First-principles data

crystal, symmetry, case, method, remark, result
HfRhCoGa, F-43m, -, r2SCAN meta-GGA, -, density of states within about 0.4 eV of the Fermi level 0.287 states/eV per atom; spin polarisation near the Fermi level 84.35 %; largest spin moment on one atom 1.166 μB
HfCo₆Si₆, No. 191, "Fe_Co defect, 5.56% Fe-doped", HSE06 hybrid DFT, "doubtful: the cells may differ in a second way, such as a distortion that only some of them made, so their differences needn't come from the stated change", density of states within about 0.4 eV of the Fermi level 0.275 states/eV per atom
Nb4Al2CN, P-3m1, -, DFT (PBEsol), -, formation energy -0.7 eV per atom
Mg₅Rh₆Bi, -, "thin (010)-oriented layer, parent-cubic {110} orientation, thickness of about 13 Å, with replacement of the outermost magnesium by cadmium", HSE06 hybrid DFT, -, theoretical band gap 0.0 eV
RbMgAgTe₂, -, "thin (100)-oriented layer, approximately 9 Å thick, with Se on the outermost Te sites", N12-SX, -, electron affinity 2.2 eV
TiNb₂Mo(110) surface, No. 225, 6.8 Å thick, PET-OMAD-S (machine-learned potential), -, surface energy 2.2 J/m²
AcHO₂(010) surface, No. 11, 12.2 Å thick, TPSS, doubtful: it includes the strain energy of another functional's geometry, surface energy 0.6 J/m²
Mo₃VTe₈, No. 25, "neutral Vac_Te defect (site 3 of 4), supercell of 24 atoms", PBEsol+DMFT, -, largest lasting moment of a d shell in the paramagnet 0.946 μB; largest instantaneous moment of a d shell 2.123 μB
ScAgSe₂(100) surface, No. 19, 9.9 Å thick, HSE06 hybrid DFT, -, mean distance to the nearest neighbour 2.617 Å; distance between the film's outermost nuclei 8.559 Å; shortest distance between two atoms 2.546 Å
GeRhTe3, -, sheet, EV93, -, ionization potential 4.5 eV
MgZn₂N₂, No. 164, -, r2SCAN meta-GGA, -, theoretical band gap 0.7 eV
Pt3Sn4, C2/m, "(110) surface, 8.0 Å film", r2SCAN meta-GGA, -, density of states within about 0.2 eV of the Fermi level 0.492 states/eV per atom